{"compound": "full-Heusler MnFe2Si", "system": "uniaxial [001] strain of +1.5%", "method": "PET-OMat-S (machine-learned potential)", "remark": "without LO-TO splitting", "maximum zone-center phonon frequency (no LO-TO splitting) [cm-1]": 338}
{"compound": "In2Ga6Se7S", "space_group": "P3m1", "method": "PET-MAD-S 1.6+D3(BJ) (machine-learned potential)", "remark": "without LO-TO splitting", "maximum zone-center phonon frequency (no LO-TO splitting) [cm-1]": 322}